Computed values

an isolated pair of neutral Na and Re atoms, lowest electronic state found, relative to the separate atoms | scalar-relativistic ωB97M-V (remark: not checked against measurements) | interatomic potential at 0.25 Å: 7865.7 eV | interatomic potential at 0.3 Å: 5012.3 eV | interatomic potential at 0.35 Å: 3338.2 eV | interatomic potential at 0.4 Å: 2317.8 eV | interatomic potential at 0.45 Å: 1657.7 eV | interatomic potential at 0.5 Å: 1205.2 eV